Computed values

Ta3Ni7Te2 (space group P-4m2) was studied in r²SCAN, where its bulk elastic modulus equals 50 GPa.
Within GGA-PBEsol, BaSc8As4Se6 (space group P2/m) is found to have a bulk elastic modulus of 66 GPa.
K8Ba7Nb8TeS32 (space group P1) was studied in r²SCAN, where its bulk elastic modulus equals 22 GPa.
Within r²SCAN, ScInO3 (space group Ibca) is found to have a bulk elastic modulus of 174 GPa.